DFT results

| Formula | Symmetry | System | Functional | Remark | Result |
|---|---|---|---|---|---|
| gaseous WSF | - | name: fluorosulfidotungsten | ωB97X-D3(BJ) | - | Hirshfeld charge q(W) 0.48 e; Hirshfeld charge q(S) -0.24 e; Hirshfeld charge q(F) -0.24 e; spin population (Hirshfeld) of the tungsten atom 3.05; spin population (Hirshfeld) of the sulfur atom -0.09; spin population (Hirshfeld) of the fluorine atom 0.04 |
| amorphous form of InGaZnO₄ | - | O atom (bonded to 2 In, 1 Ga and 1 Zn; 3.43 Å from the defect) at an O vacancy (charge +2; the missing O was bonded to 2 In and 1 Zn; nearest metals Zn at 2.0 Å, In at 2.1 Å, In at 2.3 Å, Zn at 2.7 Å and Zn at 3.1 Å) | r2SCAN | such values missed their lab check; a learned potential made the glass | electric quadrupole coupling constant C_Q of the O-17 nucleus -3.41 MHz; electric field gradient asymmetry parameter 0.11 |
| antimony-doped tetragonal ZrO₂ (space group P42/nmc) with Sb on 18.8% of its cation sites and compensating vacancies on 4.69% of its O sites | - | stress-free, Zr₂₆Sb₆O₆₁ SQS supercell, one configuration | HSE06 on r2SCAN+rVV10 geometries | not checked against measurements; the tetragonal cell is distorted, and is tetragonal only on average | energy of the highest filled state with respect to the polar Pca2_1 phase's, with the anions as the alignment reference -0.14 eV; conduction band edge relative to that of the polar Pca21 phase, with levels aligned at the anions 0.48 eV |
| Si(100)-(2×1), with one Cl on each dimer atom | - | etch step (*Ge)2SiCl2 + Cl(g) → (*Ge)SiCl3 + *Ge• (Cl• breaking the Si-Ge back bond, from the Si side; once the site has reacted with 1 Cl2; Ge in place of two of the site's Si neighbours), 1.18 nm² cell | HSE06-D3(BJ)//r2SCAN+rVV10 | not checked against measurements; includes the strain of a crowded layer; without the halogen atom's spin-orbit coupling | binding energy of the reactant on the surface before reaction (negative if bound) -0.27 eV |
| gaseous MoO2Cl2(NHMe2) | - | name: dichloro(dimethylamine)dioxomolybdenum | ωB97X-D3(BJ) | - | center–ligand internuclear distance R(Mo–O) 1.670 angstrom; center-to-ligand d_min(Mo–Cl) 2.283 angstrom; longest centre–ligand distance r_max(Mo–Cl) 2.344 angstrom; Mo–N separation 2.290 angstrom; Cl-Mo-Cl bond angle 90 deg; θ_min(Cl–Mo–N) 77 deg |
| O vacancy near the interface of SiO₂ on a Si₀.₅Ge₀.₅(001) layer strained to the Si lattice | - | within a-SiO₂, 0.7 Å beyond interface 2, first shell of 2 Si | HISS | one site in one model; one charge is only metastable; includes a wider rearrangement of the stack; the carrier is trapped on other atoms nearby; the same calculation in HSE06 missed its lab check | 0/-1 trap level above the Si₀.₅Ge₀.₅ valence band edge 2.61 eV |
| zincblende Si₀.₅Ge₀.₅ | F-43m | hydrogen interstitial defect, an ordered alloy, charge 0, spin 1/2, about C3v symmetry, nucleus: Ge with 4 Si at 2.38 to 2.41 Å and 1 H at 2.69 Å, 3.86 Å from the atom with the most spin, mean of 3 alike | PBEsol on HSE06 geometries | this charge is never the stable one; probably depends on the cell's size; sensitive to the k-mesh | Voronoi spin population of the atom 0.013 electrons |
| α-AlF3(01-12) at its fivefold site | - | reaction Al* + 3 F* + 2 HI(g) → Al vacancy + AlFI2(g) + 2 HF(g) at a top Al atom (originally bonded to 5 F), 1.92 nm² cell | RPBE//r2SCAN+rVV10 | r2SCAN+rVV10 missed its lab check on which materials etch | overall energy of reaction per atom etched 3.79 eV |
| host Hf-O bond close to the interface of an amorphous HfO₂ film on amorphous InGa₃Zn₂O₈ | - | 1.6 Å into the amorphous HfO2 from interface 2, total charge 0, reaction: Hf-O + H2 → Hf-H + H-O | r2SCAN+rVV10 + transition-state theory with a kT/h prefactor | one path at one site in one model; not checked against measurements | log10(kf/s⁻¹) with zero-point energy correction at 125 °C 2.1; log10(kf/s⁻¹) with zero-point energy correction at 400 °C 6.7; log10 k_−1 (k_−1 in s⁻¹, reverse step, ZPE-corrected) at 125 °C 10.5; log10 k_−1 (k_−1 in s⁻¹, reverse step, ZPE-corrected) at 400 °C 11.7 |
| Ge dangling bond (backed by two Ge and one O) with B in place of the Ge near the interface of Al2O3 on Ge(001) | - | 0.8 Å beneath the top (001) surface of Ge in contact with Al₂O₃, interface 1 | HSE06 | one site in one model; the defect moves or rebonds away from this site | M_tot (spin) for charge state -2 0.00 Bohr magnetons; length of the shortest bond formed by the B atom, with O, charge state -2 1.287 angstrom; IAO-based partial atomic charge on B at total charge -2 0.09 e |
| V_O defect in the interface region of Al₂O₃ on GaN(0001) | - | 1.1 Å inside the a-Al₂O₃ layer, measured from interface 2 with the N-face (000-1) of GaN, site bonded to 3 Al atoms | HSE06 | one site in one model; the defect moves or rebonds away from this site; this method missed its lab check | isotropic 69Ga hyperfine splitting constant of the atom bearing the most spin density, in the -1 charge state 1890.9 MHz |
| the aqueous cleavage of the Si-N bond of Si(NH2)3-NHSi(NH2)3 (a cluster model of silicon nitride) by water | - | 3 further explicit waters, in pure water, associative path | ωB97M-V/SMD//B3LYP-D4 | this method missed its lab check | electronic energy of the pre-reaction complex with respect to the separated reactants -60.2 kJ mol⁻¹; electronic energy of the first transition state (Si-O bond formation) relative to the separated reactants 13.3 kJ mol⁻¹; electronic energy of INT1 (adduct) relative to the isolated reactants -78.6 kJ mol⁻¹; electronic energy of the second transition state (2 hydrogen transfers) with respect to the isolated reactants -13.8 kJ mol⁻¹; electronic energy of the second intermediate (adduct) relative to the isolated reactants -52.3 kJ mol⁻¹; ΔE(TS3, Si–N cleavage) relative to isolated reactants -42.0 kJ mol⁻¹ |
| the aqueous conversion of [Co(C10H12N2O8)(H2O)]²⁻ (capped trigonal prismatic, quartet, ligand bound by 2 amine N and 4 carboxyl O) to [Co(C10H12N2O8)]²⁻ (octahedral, quartet, ligand bound by 2 amine N and 4 carboxyl O) | - | balanced by liquid water; ligand, in any protonation state: ethylenediaminetetraacetate | LC-ωPBE-D3(BJ)/SMD//B3LYP-D4 with no outer waters | not checked against measurements | standard Gibbs energy change (ΔG°, 25 °C) -20.5 kJ mol⁻¹ |
| Al adatom on Al₃Sc(100) (L12 structure, Al/Sc-terminated) | - | most stable termination, unreconstructed | r2SCAN | not checked against measurements | attempt frequency (Vineyard) 20 THz; magnitude of the imaginary frequency at the transition state 1.3 THz |
| a (111) superlattice of perovskite SrTiO3 and CaTiO3 | - | 3 and 1 cation planes in turn, stress-free, space group P1, pseudocubic axes a ≤ b ≤ c | r2SCAN+rVV10 | not checked against measurements; functionals disagree on how polar it is; omits the quantum motion that keeps real SrTiO3 non-polar | average polar displacement of Ti along a 0.054 angstrom; mean polar off-centring of titanium along the b axis 0.056 angstrom; mean Ti polar displacement along the c axis 0.054 angstrom |
| polar orthorhombic (Pca21) HfO₂ with Ti on 6.25% of the cation sites | - | (001)-oriented film, ε = +2% (biaxial), one Hf₃₀Ti₂O₆₄ special quasirandom structure, monodomain, x1 along the long cell axis, x3 along P referenced to fluorite | r2SCAN | not checked against measurements | elastic tensor component C11 150 GPa; elastic tensor component C22 365 GPa; elastic tensor component C33 362 GPa; elastic tensor component C23 105 GPa; elastic tensor component C13 34 GPa; elastic tensor component C12 36 GPa |
| amorphous HfO2 on amorphous InGaZnO4 | - | interstitial H (charge +1; 0.5 Å into the amorphous HfO2 from the interface; nearest its centre are H at 0.0 Å, O at 1.0 Å and O at 2.2 Å) in a stack | PBEsol on HSE06 geometries | atoms' shifts narrowly missed their lab check; one small model of the interface | defect-induced chemical shift of the oxygen 1s binding energy (initial state, one atom, higher-valued of 2 environments at 3.3 Å from the defect centre) 0.37 eV; initial-state contribution to the defect-induced O 1s binding-energy shift ΔEB of an individual atom 3.5 Å from the defect center (algebraically lower of 2 distinct shifts at that distance) 0.13 eV; defect-induced chemical shift of the oxygen 1s binding energy (initial state, one atom, higher-valued of 2 environments at 3.5 Å from the defect centre) 0.19 eV; initial-state shift in the 4f binding energy of one hafnium atom caused by the defect centered 3.6 Å away 0.20 eV |
| H* + TaHBr₄* → H₂* + TaBr₄* on Al-terminated Al₃Ta(110) | - | - | r2SCAN+rVV10//rev-vdW-DF2 | this method puts whole depositions too far uphill | energy of reaction with all species adsorbed separately -0.11 eV |
| In-Ga-Zn oxide (amorphous, 2:1:1 metal atomic ratio) | - | Zn atom (bonded to 4 O; 3.86 Å from the defect) at interstitial H (charge -1; as H on metal; nearest metals Ga at 1.6 Å, Zn at 2.4 Å, In at 2.7 Å, In at 3.3 Å and In at 3.3 Å) | LAK on r2SCAN geometries | such values missed their lab check; a learned potential made the glass; usually not the lowest form at this charge | ⁶⁷Zn quadrupolar coupling constant C_Q 28.5 MHz |
| SiF₃CH₃(ads) → CH₃(ads) + SiF₃(ads) on PtSi(011) with Si termination, axes b < a < c | - | - | RPBE//rev-vdW-DF2 | - | apparent activation energy relative to the gas-phase reactant 2.10 eV |
| the reaction CNH* → CN* + H* on Ru(10-11) | - | - | RPBE//rev-vdW-DF2 | - | barrier height from the adsorbed reactant to the transition state 0.74 eV |
| In-Ga-Zn oxide (amorphous, 5:1:6 metal atomic ratio) | - | In atom (bonded to 4 O; to 5 O without the defect; 3.24 Å from the defect) at an O vacancy (charge +2; the missing O was bonded to 3 In; nearest metals In at 2.3 Å, In at 2.5 Å, In at 3.0 Å, In at 3.2 Å and In at 3.3 Å) | LAK on r2SCAN geometries | such values missed their lab check, which had only other elements; a learned potential made the glass; includes a lasting rearrangement of the glass | ¹¹⁵In NMR quadrupolar coupling parameter C_Q -173 MHz |
| bare (111) face of Pt | - | one impact of a neutral 6.8 eV Xe atom, incident axis tilted 45° from the surface normal, two top-layer Pt atoms 1.84 and 1.91 Å off axis, slab T = 0 K, depth from the top host atom (+ below, − above) | r2SCAN molecular dynamics | one trajectory, not a mean | kinetic energy of the impinging particle at a simulation time of 113 fs 4.38 eV; kinetic energy of the impinging particle at a simulation time of 134.2 fs 3.92 eV; kinetic energy of the impinging particle at a simulation time of 189.1 fs 3.91 eV; kinetic energy of the impinging particle at a simulation time of 242.4 fs 4.11 eV; kinetic energy of the impinging particle at a simulation time of 295.2 fs 4.11 eV; kinetic energy of the impinging particle at a simulation time of 348.2 fs 4.06 eV |
| diffusion of the Rh self-interstitial along the coincidence interface of RhAl(110) with O-terminated α-quartz SiO2(0001) | - | periodic interface cell with 10:6 surface cells, 0° between the lattices, SiO₂ strain 0.9% × -1.1% | RPBE | the same calculation in r2SCAN missed its lab check; an idealized interface; metastable, as the host can rebuild around the defect; not relaxed in its magnetic state | energy barrier to migration along [1-10] 2.04 eV; excess migration barrier over bulk for the easiest direction 1.56 eV; migration barrier in the easiest direction minus the bulk's, plus the segregation energy -3.94 eV |
| antipolar orthorhombic (Pbca) ZrO2 with Ti on 12.5% of the cation sites | - | stress-free, one quasi-random Zr28Ti4O64 cell | HSE06 on r2SCAN+rVV10 geometries | not checked against measurements | E − E_Pca2_1 4.4 meV per formula unit |
| amorphous Al₂O₃ surface at a coverage of 7.2 OH per nm² | - | reacted SiMe2Cl2 (split into C2H6ClSi (on O) and Cl (with no bond to the surface)), coverage 0.90 × 10¹⁴ cm⁻² | r2SCAN on r2SCAN+rVV10 geometries | one small patch, and a learned potential made the glass; the surface is metastable, as it has a lower form; other products may be lower | adsorbate-induced vacuum level shift relative to the adsorbate-free surface 0.48 eV |
| gaseous MoCp2(NH2) | - | name: amidobis(cyclopentadienyl)molybdenum | ωB97X-D3(BJ) | - | ZPE correction 5.325 eV |
| gaseous HfI(NMe2)3 | - | name: tris(dimethylamido)iodohafnium | PBE0-D3(BJ)//ωB97X-D3(BJ) | not checked against measurements; the ion is at best metastable; a dipole-bound anion wouldn't show in this basis | adiabatic electron affinity (EA_a) -0.19 eV |
| one Ti atom on free-standing graphene with a six-atom hole (one ring) whose 6 rim atoms each carry one F | - | at the transition state for passing through | r2SCAN+rVV10 | - | normal distance to the central plane of the 2D layer 1.76 angstrom; QTAIM charge of Ti 1.33 e; Hirshfeld atomic spin moment, Ti 1.46 Bohr magnetons; total spin magnetic moment 2 Bohr magnetons; nearest-neighbour Ti–F distance 1.98 angstrom; nearest-neighbour Ti–C distance 1.98 angstrom |
| Zn on Ta's site in amorphous Ta50Si20N30 | - | mean over sites | r2SCAN | not checked against measurements; a learned potential made the glass; only 2 sites gave a value; sites were chosen for an easy hop of the host's atom | hopping barrier to a neighbouring vacant Ta site 0.61 eV; difference in vacancy-mediated diffusion activation energy from Ta self-diffusion, taken as barrier difference less vacancy binding energy -1.56 eV |
| gaseous InCl(OiPr) | - | name: chloro(isopropoxo)indium | B2GP-PLYP-D3(BJ)//ωB97X-D3(BJ) | not checked against measurements | IP_vert 8.32 eV; vertical electron affinity 2.28 eV; adiabatic electron affinity (EA_a) 2.99 eV; VDE of the anion 3.46 eV |
| transition state of the gas-phase reaction MoO2Br2 + SiH3OSiOSiH3 → MoO2(SiBr(OSiH3)2)Br | - | singlet path, step 2 of 2; second reactant: a molecular model of a twofold Si, which is a silylene; surface modeled: silica | ωB97X-D3(BJ) | - | Mo-Br bond length (bond that breaks during the reaction) 3.27 angstrom; bond order (Mayer) of the Mo–Br bond broken on going from reactants to products 0.18; Mo–Si distance (bond formed in the reaction) 2.51 angstrom; Mayer bond order for the molybdenum–silicon bond established in the course of the reaction 0.89; Si–Br distance (bond formed in the reaction) 2.24 angstrom; Mayer bond order for the silicon–bromine bond established in the course of the reaction 1.05 |